amorphous InGaZnO4, O atom (bonded to 1 In and 3 Ga; to 1 In and 2 Ga without the defect; 3.19 Å from the defect) at interstitial H (charge +1; as a hydroxyl; nearest metals Zn at 2.2 Å, Zn at 2.4 Å, In at 2.5 Å, Ga at 2.7 Å and Ga at 2.8 Å); r2SCAN meta-GGA (remark: not checked against measurements; a learned potential made the glass; without the cell's charged background, about 0.2 eV higher per unit of positive charge; with the core hole its sign may differ); initial-state O 1s binding-energy shift (relative to its element's mean in the defect-free film): 0.10 eV; initial-state O 1s binding-energy shift (relative to the same atom without the defect): 0.25 eV
amorphous In2O3, O atom (bonded to 3 In; to 4 In without the defect; 3.07 Å from the defect) at an O vacancy holding one H (charge -1; as H on metal; the missing O was bonded to 3 In; nearest metals In at 2.1 Å, In at 2.4 Å, In at 2.5 Å, In at 3.2 Å and In at 3.6 Å); r2SCAN meta-GGA (remark: not checked against measurements; a learned potential made the glass; it may ionize in a larger cell; metals trap two of the electrons, and in HSE06 such forms are almost never as stable as charge +1; includes a lasting rearrangement of the glass; without the cell's charged background, about 0.2 eV higher per unit of positive charge; with the core hole its sign may differ); initial-state O 1s binding-energy shift (relative to its element's mean in the defect-free film): -0.50 eV; initial-state O 1s binding-energy shift (relative to the same atom without the defect): -0.58 eV
amorphous oxide with a metal composition of In:Ga:Zn = 5:1:6, O atom (bonded to 2 In, 1 Ga and 1 Zn; 2.85 Å from the defect) at an O vacancy holding one H (charge -1; as H on metal; the missing O was bonded to 1 In and 3 Zn; nearest metals Zn at 1.6 Å, Zn at 1.8 Å, In at 2.0 Å, Zn at 2.2 Å and Zn at 3.1 Å); r2SCAN meta-GGA (remark: not checked against measurements; a learned potential made the glass; it may ionize in a larger cell; metals trap two of the electrons, and in HSE06 such forms are almost never as stable as charge +1; without the cell's charged background, about 0.2 eV higher per unit of positive charge; with the core hole its sign may differ); initial-state O 1s binding-energy shift (relative to its element's mean in the defect-free film): 0.09 eV; initial-state O 1s binding-energy shift (relative to the same atom without the defect): -0.10 eV
amorphous In-Ga-Zn oxide (In:Ga:Zn = 1:1:2), O atom (bonded to 1 In and 3 Zn; 3.24 Å from the defect) at an O vacancy (charge +2; the missing O was bonded to 1 Ga and 2 Zn; nearest metals Zn at 2.4 Å, Zn at 2.5 Å, Ga at 3.0 Å, Zn at 3.6 Å and Zn at 3.6 Å); r2SCAN meta-GGA (remark: not checked against measurements; a learned potential made the glass; without the cell's charged background, about 0.2 eV higher per unit of positive charge; with the core hole its sign may differ); initial-state O 1s binding-energy shift (relative to its element's mean in the defect-free film): 0.25 eV; initial-state O 1s binding-energy shift (relative to the same atom without the defect): 0.37 eV